Simulation summary

C10H15N3S8 (P1) by vdW-DF2 -> mean electron mass 3.17 electron masses
H4CrO2I2 (Pmna), at 2.5 GPa by PBEsol+SOC -> net moment 0.44 μB per atom
Co2B3 (P63/mmc) by MS-B86bl -> density of states within about 0.2 eV of the Fermi level 0.473 states/eV per atom
WNb5 (P4/mmm, no. 123) by DFT (r2SCAN) -> computed band gap 0.00 eV
SrPtO3 (Imma) by DFT-PBEsol (remark: doubtful: the gap is so narrow that the bands may be inverted) -> mean electron mass 2.13 electron masses
TaCo2Si2 (I4/mmm, no. 139) by RPA@r2SCAN -> energy of formation -0.36 eV per atom
C10H11NTe (P-1, no. 2), at a pressure of 2 GPa by r2SCAN+D4+SOC -> mean electron mass 1.76 electron masses
Zr4MoGa (P4/mcc) by MACE-MPA-0 (machine-learned potential) -> lowest optical phonon at the zone centre (negative if imaginary) 60.23 cm⁻¹